Simulation summary

MgCd3O4 (space group Pm-3m) / MACE-MPA-0 (machine-learned potential) / Voigt–Reuss–Hill shear modulus 51.42 GPa / aggregate Young's modulus Y (VRH) 135.9 GPa / ν_H 0.322 / isotropic aggregate V_P 5.332 km/s / isotropic aggregate V_S 2.735 km/s / elastic Debye temperature θ_D 389.4 K
Ba4SiGe3O12 (space group P1) / MACE-MPA-0 (machine-learned potential) / Voigt–Reuss–Hill shear modulus 24.90 GPa / aggregate Young's modulus Y (VRH) 63.81 GPa / highest phonon frequency at q = 0 for the cell used in the calculation 950.4 cm-1 / E_mix (ref. BaGeO3 and BaSiO3, both P212121) 1.943 meV/atom / ν_H 0.281 / isotropic aggregate V_P 4.186 km/s
VSiC2 (space group R3m) / PET-OMat-S (machine-learned potential) / Voigt–Reuss–Hill shear modulus 84.18 GPa / aggregate Young's modulus Y (VRH) 220.9 GPa / C11 351.7 GPa / C12 120.4 GPa / C13 110.5 GPa / C33 380.1 GPa
CaSiGe (space group R3m) / PET-OMat-S (machine-learned potential) / Voigt–Reuss–Hill shear modulus 41.15 GPa / aggregate Young's modulus Y (VRH) 98.11 GPa / C11 111.3 GPa / C12 28.17 GPa / C13 22.29 GPa / C33 109.8 GPa